Compound	Symmetry	System	Functional	Remark	ΔEf [eV]
Al3PAsSb	#156	V_Sb (q = 0), 24-atom supercell, referenced to the pure elements	GGA-PBEsol	doubtful	2.7
boron nitride (BN)	#42	Li_i (q = 0), supercell of 24 atoms, under nitrogen-rich conditions	rev-vdW-DF2	-	1.7
Ge3Si3N8	#174	Si_N (q = 0) (next to 3 Si), 28-atom supercell, referenced to the pure elements	MACE-MPA-0 (machine-learned potential)	-	6.5
Mg	Fm-3m	neutral H interstitial, 36-atom cell, from the pure elements	LAK	doubtful: it includes the strain energy of another functional's geometry	0.1
YSc4N5 (yttrium scandium nitride)	#87	V_N (q = 0) (next to 4 Sc and 2 Y), 40-atom supercell, referenced to the pure elements	MACE-MPA-0 (machine-learned potential)	-	2.8
AlInGa2S6 (aluminum indium gallium sulfide)	#146	In_i (q = 0), 30-atom supercell, referenced to the pure elements	LDA	doubtful	1.9
InBP2	#160	P_B (q = 0), 28-atom supercell, referenced to the pure elements	r2SCAN+D3(BJ)	doubtful: it includes the strain energy of another functional's geometry	0.6
zirconium disilicide (ZrSi2)	#63	V_Si (q = 0) (next to 2 Si and 6 Zr), supercell of 30 atoms, under silicon-rich conditions	r²SCAN	-	1.0
AgPb intermetallic	#221	V_Ag (q = 0), supercell of 32 atoms, under silver-rich conditions	GGA-PBE	-	0.0
Mg3Zn5O8 (magnesium zinc oxide)	#38	V_Zn (q = 0) (site 3 of 3), 32-atom supercell, referenced to the pure elements	MACE-MPA-0 (machine-learned potential)	-	4.5
beta-Ag2Te	P21/c	neutral Ag vacancy (8-fold site), 24-atom cell, Ag-rich	r²SCAN	-	0.3
Sc2GaAlO6 (scandium gallium aluminum oxide)	#146	V_Al (q = 0), 40-atom supercell, referenced to the pure elements	GGA-PBEsol	doubtful: it includes the strain energy of another functional's geometry	12.2